DFT results

compound; case; functional; remark; mean Born effective charge of Sc along a [e]; mean Born effective charge of Sc along b [e]; mean Born effective charge of Sc along c [e]; mean Born effective charge of O along a [e]; mean Born effective charge of O along b [e]; mean Born effective charge of O along c [e]
perovskite CaTiO3 supercell of 8 formula units with 1 Ti replaced by Sc and 1 H added interstitially; most stable configuration found, fully relaxed, P1 symmetry, pseudocubic a ≤ b ≤ c; PBEsol on r²SCAN+rVV10 geometries; not checked against measurements; 4.96; 4.62; 4.89; -2.98; -2.83; -2.85